Computed values

Q: What does r2SCAN+rVV10 give for the Ag_6 cluster on α-cristobalite SiO₂(101) (2.4 OSiMe3/nm², 2.4 OH/nm²) (lowest heaped or upright form) (remark: may include a change of the surface itself; an atom lies within the surface)?
A: The shortest Ag-Ag distance within the cluster is 2.64 Å, the shortest distance to a surface H atom is 2.26 Å, the net Bader charge on the cluster is 0.14 e, the net Hirshfeld spin moment on the cluster is 0.0 μB and the adhesion energy against the free cluster frozen in this shape (positive if bound) is 1.57 eV.

Task: estimate the r2SCAN+rVV10 result for Ag_3/C54-TiSi₂(001) (bare) (lowest form found, including any reaction with the surface) (remark: may include a change of the surface itself; it reacts with the surface, and a lower structure may well be missing; the thin slab distorts; the surface is metastable, as it has a lower form).
Answer: shortest Ag-Ag distance within the cluster 2.76 Å, shortest distance to a surface Si atom 2.46 Å, net Bader charge on the cluster -0.74 e, net Hirshfeld spin moment on the cluster 0.0 μB and adhesion energy against the free cluster frozen in this shape (positive if bound) 5.94 eV